hexagonal Ru3Ge [P63/mmc, hexagonal], on the lattice of Fe3Ge; TASK; density of electronic states g(E) within roughly 0.2 eV on either side of the Fermi level: 1.353 states/eV per atom
Pt3Mn4 [R3], at 5 GPa; HSE12s (remark: not the ground state); density of electronic states g(E) within roughly 0.2 eV on either side of the Fermi level: 0.356 states/eV per atom; spin polarization near the Fermi level: -28.64 %; maximum local spin moment: 4.513 Bohr magnetons
cubic IrIn4 [Im-3m, cubic]; r²SCAN; density of electronic states g(E) within roughly 0.2 eV on either side of the Fermi level: 0.784 states/eV per atom
orthorhombic ordered TiSi0.5Ge0.5 [Pmmm, orthorhombic], +3% shear strain between [001] and [100]; vdW-DF-cx; density of electronic states g(E) within roughly 0.2 eV on either side of the Fermi level: 0.595 states/eV per atom; average Fermi velocity: 3.631 10⁵ m/s; E_strained − E_unstrained: 2.618 meV per atom; shear stress τ: 1.832 GPa
FrCrTe2 [R-3m], on the lattice of FrCrSe2; PBEsol; density of electronic states g(E) within roughly 0.2 eV on either side of the Fermi level: 0.149 states/eV per atom; spin polarization near the Fermi level: 30.63 %; arithmetic mean of the Voigt and Reuss shear moduli: 30.04 GPa; Hill-averaged Young's modulus: 80.40 GPa; elastic tensor component C11: 117.7 GPa; elastic tensor component C12: 49.30 GPa
CdGa2 [I4/mmm]; LDA; density of electronic states g(E) within roughly 0.2 eV on either side of the Fermi level: 0.402 states/eV per atom; average Fermi velocity: 11.95 10⁵ m/s
SrNiGa6 [P4/mmm]; PBEsol; density of electronic states g(E) within roughly 0.2 eV on either side of the Fermi level: 0.281 states/eV per atom; arithmetic mean of the Voigt and Reuss shear moduli: 38.10 GPa; Hill-averaged Young's modulus: 97.77 GPa; elastic tensor component C11: 131.5 GPa; elastic tensor component C12: 33.40 GPa; elastic tensor component C13: 53.48 GPa
NbS [P-6m2], -0.75% uniaxial strain along [1-100]; rev-vdW-DF2; density of electronic states g(E) within roughly 0.2 eV on either side of the Fermi level: 0.626 states/eV per atom; average Fermi velocity: 5.589 10⁵ m/s; E_strained − E_unstrained: 0.641 meV per atom; axial stress under uniaxial loading (tensile positive): -1.693 GPa
CoPt2Cu3 [Pmmm], +1% biaxial strain in the (001) plane; HSE06; density of electronic states g(E) within roughly 0.2 eV on either side of the Fermi level: 0.272 states/eV per atom; spin polarization near the Fermi level: -13.80 %; maximum local spin moment: 2.412 Bohr magnetons
C15 TiCo2; PBEsol+SOC; density of electronic states g(E) within roughly 0.2 eV on either side of the Fermi level: 1.405 states/eV per atom
rhombohedral Cu6Ge [R-3m, rhombohedral]; mBEEF; density of electronic states g(E) within roughly 0.2 eV on either side of the Fermi level: 0.277 states/eV per atom
orthorhombic Ti5In [Cmmm, orthorhombic], -0.75% uniaxial strain along [010]; r²SCAN; density of electronic states g(E) within roughly 0.2 eV on either side of the Fermi level: 1.268 states/eV per atom
VPtSe2Te2 [P3m1]; LDA; density of electronic states g(E) within roughly 0.2 eV on either side of the Fermi level: 0.527 states/eV per atom; spin polarization near the Fermi level: 71.01 %; maximum local spin moment: 1.402 Bohr magnetons
rhombohedral Pt3Cu4 [R3m, rhombohedral], +3% biaxial strain in the (10-10) plane; optPBE-vdW; density of electronic states g(E) within roughly 0.2 eV on either side of the Fermi level: 0.513 states/eV per atom
tetragonal Au5NiSb [P4/mmm, tetragonal]; vdW-DF3-opt1; density of electronic states g(E) within roughly 0.2 eV on either side of the Fermi level: 0.530 states/eV per atom
orthorhombic YScTi2V2Ir4 [C222, orthorhombic], -1.5% biaxial strain in the (001) plane; r²SCAN; density of electronic states g(E) within roughly 0.2 eV on either side of the Fermi level: 0.652 states/eV per atom; E_strained − E_unstrained: 6.180 meV per atom; mean in-plane stress σ∥ (positive = tensile): -3.834 GPa
As4Te3 [R-3m], -0.8% biaxial strain in the (0001) plane; OFR2 (remark: doubtful); density of electronic states g(E) within roughly 0.2 eV on either side of the Fermi level: 0.104 states/eV per atom
rhombohedral SbS2H [R3m, rhombohedral]; r²SCAN; density of electronic states g(E) within roughly 0.2 eV on either side of the Fermi level: 0.621 states/eV per atom; average Fermi velocity: 4.393 10⁵ m/s
orthorhombic AgCuAu2Sn2 [Immm, orthorhombic], +1% uniaxial strain along [100]; PBEsol; density of electronic states g(E) within roughly 0.2 eV on either side of the Fermi level: 0.328 states/eV per atom; E_strained − E_unstrained: 0.283 meV per atom; axial stress under uniaxial loading (tensile positive): 0.609 GPa
Mg3Zn4Si2 [P-62m]; HSEsol+SOC; density of electronic states g(E) within roughly 0.2 eV on either side of the Fermi level: 0.316 states/eV per atom
hexagonal Nb2AuC [P63/mmc, hexagonal]; r²SCAN; density of electronic states g(E) within roughly 0.2 eV on either side of the Fermi level: 0.514 states/eV per atom
Sc3Sn [Pm-3m], on the lattice of Ti3Sn; SCAN; density of electronic states g(E) within roughly 0.2 eV on either side of the Fermi level: 1.473 states/eV per atom; average Fermi velocity: 2.255 10⁵ m/s
rhombohedral Zr3Se5Te [R3, rhombohedral], -4.5% biaxial strain in the (0001) plane; SCAN; density of electronic states g(E) within roughly 0.2 eV on either side of the Fermi level: 0.120 states/eV per atom
rhombohedral BaCuF6 [R-3m, rhombohedral]; WC; density of electronic states g(E) within roughly 0.2 eV on either side of the Fermi level: 0.491 states/eV per atom; spin polarization near the Fermi level: 95.13 %; maximum local spin moment: 0.476 Bohr magnetons
rhombohedral ErPtO2 [R-3m, rhombohedral], on the lattice of ErNiO2; PBEsol (remark: doubtful); density of electronic states g(E) within roughly 0.2 eV on either side of the Fermi level: 1.284 states/eV per atom; average Fermi velocity: 1.570 10⁵ m/s; spin polarization near the Fermi level: -46.80 %
Cu7Au [P-6m2]; WC; density of electronic states g(E) within roughly 0.2 eV on either side of the Fermi level: 0.345 states/eV per atom
trigonal Co3Zn2Ge [P-3m1, trigonal]; PBEsol; density of electronic states g(E) within roughly 0.2 eV on either side of the Fermi level: 0.415 states/eV per atom
orthorhombic MoPd3Rh5 [Imm2, orthorhombic]; optB88-vdW; density of electronic states g(E) within roughly 0.2 eV on either side of the Fermi level: 1.030 states/eV per atom
orthorhombic Mg5Zn [Amm2, orthorhombic], +2% biaxial strain in the (100) plane; r²SCAN; density of electronic states g(E) within roughly 0.2 eV on either side of the Fermi level: 0.322 states/eV per atom; E_strained − E_unstrained: 5.097 meV per atom; mean in-plane stress σ∥ (positive = tensile): 1.801 GPa
tetragonal CoPt7 [I4/mmm, tetragonal], +1.6% biaxial strain in the (001) plane; PBEsol; density of electronic states g(E) within roughly 0.2 eV on either side of the Fermi level: 1.415 states/eV per atom; spin polarization near the Fermi level: -24.50 %; maximum local spin moment: 2.037 Bohr magnetons; E_strained − E_unstrained: 7.349 meV per atom; mean in-plane stress σ∥ (positive = tensile): 4.929 GPa
tetragonal Ta2Co3NiSi4 [P-4m2, tetragonal], on the lattice of Hf2Co3NiSi4; r²SCAN (remark: doubtful: the cell isn't fully relaxed); density of electronic states g(E) within roughly 0.2 eV on either side of the Fermi level: 0.530 states/eV per atom; spin polarization near the Fermi level: 13.35 %; maximum local spin moment: 0.890 Bohr magnetons; orbital contribution to the magnetic moment of the most magnetic element: 0.018 Bohr magnetons
Al; TPSS; density of electronic states g(E) within roughly 0.2 eV on either side of the Fermi level: 0.404 states/eV per atom; average Fermi velocity: 14.18 10⁵ m/s; relative total energy (Pm-3n phase taken as zero): -82.79 meV per atom